Calculated properties

With SevenNet-0 (machine-learned potential), we obtain for PbGeSTe in Cm (remark: doubtful: it relaxed to a cell whose proportions differ from the given one's by over 8%) a volume of 30 Å^3/atom. Calculations on BaAu$_{2}$HfSe$_{3}$S in #1 with MACE-MPA-0 (machine-learned potential) (remark: doubtful: it relaxed to a cell whose proportions differ from the given one's by over 8%) yield a volume of 30 Å^3/atom.